DFT results

Hf$_{2}$AlSi$_{2}$ (No. 55) was studied in r2SCAN, where its magnetic moment equals 0.0 μB/atom.

Li5Fe3O8 (Cmc21) was studied in r2SCAN+U (remark: the magnetic order is undecided), where its magnetic moment equals 0.0 μB/atom.

BeSiAsP (No. 9) was studied in r2SCAN, where its magnetic moment equals 0.0 μB/atom.

MgNb2O6 (Pbcn) was studied in HSE06, where its magnetic moment equals 0.0 μB/atom.

Within r2SCAN+rVV10, zinc-blende MgSe (F-43m) is found to have a magnetic moment of 0.0 μB/atom.

Mn$_{5}$Os$_{3}$ (No. 65) was studied in r2SCAN, where its magnetic moment equals 0.4 μB/atom.

Within revTPSS, Ti$_{5}$NbFe$_{4}$ (No. 166) is found to have a magnetic moment of 0.0 μB/atom.

Within r2SCAN, Rb$_{2}$KMg$_{3}$H$_{9}$ (No. 194) is found to have a magnetic moment of 0.0 μB/atom.

Mn2Al5 (P63/mmc) was studied in r2SCAN, where its magnetic moment equals 0.0 μB/atom.

τ-Co$_{21}$Al$_{2}$B$_{6}$ was studied in r2SCAN, where its magnetic moment equals 0.9 μB/atom.

gallium antimonate (No. 65) was studied in r2SCAN, where its magnetic moment equals 0.0 μB/atom.

Within r2SCAN, SrAl2Sb2O7 (R32) is found to have a magnetic moment of 0.0 μB/atom.

Zn$_{5}$Se$_{4}$S (No. 160) was studied in r2SCAN, where its magnetic moment equals 0.0 μB/atom.

Within r2SCAN, MnFe$_{3}$Co$_{4}$ (No. 229) is found to have a magnetic moment of 2.4 μB/atom.

ZrNb$_{2}$O$_{6}$ (No. 136) was studied in r2SCAN, where its magnetic moment equals 0.2 μB/atom.

Within HSE06, sodium lanthanum oxide (No. 141) is found to have a magnetic moment of 0.0 μB/atom.

L12 TaRh$_{3}$ was studied in r2SCAN, where its magnetic moment equals 0.0 μB/atom.

Within r2SCAN, disodium metasilicate (No. 36) is found to have a magnetic moment of 0.0 μB/atom.

Within vdW-DF-cx, InSb$_{2}$Se$_{3}$ (No. 164) is found to have a magnetic moment of 0.0 μB/atom.

TbOsB$_{2}$ (No. 62) was studied in r2SCAN (remark: 4f moments left out), where its magnetic moment equals 0.0 μB/atom.

Within r2SCAN, BaMg2Cl6 (P-31m) is found to have a magnetic moment of 0.0 μB/atom.

Within LDA, ZrNiSb (No. 62) is found to have a magnetic moment of 0.0 μB/atom.

Ti$_{5}$TaN$_{6}$ (No. 12) was studied in r2SCAN, where its magnetic moment equals 0.0 μB/atom.

Mn8Ge (I4/mmm) was studied in r2SCAN (remark: the magnetic order is undecided), where its magnetic moment equals 0.0 μB/atom.

Within r2SCAN, AgCrTiS$_{4}$ (No. 24) is found to have a magnetic moment of 0.0 μB/atom.

Ca2MnIr3 (R-3m) was studied in r2SCAN, where its magnetic moment equals 0.0 μB/atom.

Cu2InAlS4 (I-4) was studied in r2SCAN, where its magnetic moment equals 0.0 μB/atom.

Within r2SCAN, Ni$_{2}$PbSi (No. 57) is found to have a magnetic moment of 0.0 μB/atom.

Zr$_{2}$GeTe (No. 160) was studied in r2SCAN, where its magnetic moment equals 0.0 μB/atom.

Within r2SCAN, MnFe$_{3}$Al$_{4}$ (No. 139) is found to have a magnetic moment of 0.7 μB/atom.

Within r2SCAN, NbVB$_{3}$ (No. 63) is found to have a magnetic moment of 0.0 μB/atom.

Within r2SCAN+U, Ge2Mo2O7 (C2/m) is found to have a magnetic moment of 0.0 μB/atom.